Simulation summary

At the r²SCAN level, an O atom (bonded to 1 Ga and 3 Zn; to 1 Ga and 2 Zn without the defect; 3.43 Å from the defect) at an O vacancy (charge +2; the missing O was bonded to 1 In, 1 Ga and 1 Zn; nearest metals Zn at 2.4 Å, In at 2.5 Å, Ga at 2.8 Å, Zn at 3.1 Å and Zn at 3.3 Å) in In-Ga-Zn oxide (amorphous, 1:3:2 metal atomic ratio) (remark: such values missed their lab check; a learned potential made the glass) shows a quadrupole coupling C_Q of ¹⁷O of -2.66 MHz and a field-gradient asymmetry η of 0.49.

At the LAK on r2SCAN geometries level, an O atom (bonded to 2 Ga and 1 Zn; 3.17 Å from the defect) at an O vacancy holding two H (charge +2; as one H on metal and a hydroxyl; the missing O was bonded to 1 In, 1 Ga and 1 Zn; nearest metals Ga at 1.8 Å, In at 2.1 Å, Zn at 2.6 Å, Ga at 3.1 Å and Zn at 3.8 Å) in low-density a-InGaZnO4 model with ρ = 4.75 g·cm⁻³ (remark: such values missed their lab check; a learned potential made the glass) shows a quadrupole coupling C_Q of ¹⁷O of 4.40 MHz.

According to r²SCAN, an O atom (bonded to 2 In and 1 Ga; 1.83 Å from the defect) at interstitial H (charge +1; as a hydroxyl; nearest metals In at 2.6 Å, In at 2.6 Å, In at 2.7 Å, Ga at 2.8 Å and In at 3.0 Å) in amorphous In-Ga-Zn oxide (In:Ga:Zn = 4:2:3) (remark: such values missed their lab check; a learned potential made the glass) has a quadrupole coupling C_Q of ¹⁷O of 4.42 MHz and a field-gradient asymmetry η of 0.26.

According to r²SCAN, an O atom (bonded to 1 Ga and 3 Zn; to 1 Ga and 2 Zn without the defect; 2.58 Å from the defect) at an O vacancy (charge +2; the missing O was bonded to 1 In, 1 Ga and 2 Zn; nearest metals Zn at 1.8 Å, In at 2.3 Å, Zn at 2.5 Å, Zn at 3.0 Å and Ga at 3.1 Å) in In-Ga-Zn oxide (amorphous, 1:1:2 metal atomic ratio) (remark: such values missed their lab check; a learned potential made the glass; includes a lasting rearrangement of the glass; the sign means little, as η is near 1) has a quadrupole coupling C_Q of ¹⁷O of -1.14 MHz and a field-gradient asymmetry η of 0.99.

According to LAK on r2SCAN geometries, an O atom (bonded to 1 Ga and 2 Zn; 2.45 Å from the defect) at interstitial H (charge +1; as a hydroxyl; nearest metals Zn at 2.6 Å, In at 2.8 Å, Zn at 2.8 Å, In at 2.9 Å and Ga at 3.0 Å) in In-Ga-Zn oxide (amorphous, 5:1:3 metal atomic ratio) (remark: such values missed their lab check; a learned potential made the glass; includes a lasting rearrangement of the glass) has a quadrupole coupling C_Q of ¹⁷O of 4.40 MHz.

According to LAK on r2SCAN geometries, an O atom (bonded to 3 In; 3.83 Å from the defect) at an O vacancy holding two H (charge 0; as two H on metals; the missing O was bonded to 3 In; nearest metals In at 1.7 Å, In at 2.3 Å, In at 2.3 Å, In at 3.1 Å and In at 3.6 Å) in In-Ga-Zn oxide (amorphous, 10:1:1 metal atomic ratio) (remark: such values missed their lab check; a learned potential made the glass) has a quadrupole coupling C_Q of ¹⁷O of 4.12 MHz.